Computed values

Compound & System & Functional & Remark & d_min(H···A) for H-bonds accepted from O [angstrom] & Height h above the top non-H atom of the adsorbate-free slab [angstrom] \\
\hline
non-crystalline Al2O3 carrying 7.2 OH per nm² of surface & I atom (no bond to the surface; accepting 3 H bonds from O) of reacted SiI4 (split into I3Si (on O) and I (with no bond to the surface)), coverage = 0.90/nm2 & r2SCAN+rVV10 & one small patch, and a learned potential made the glass; the surface is metastable, as it has a lower form; other products may be lower & 2.31 & 0.6 \\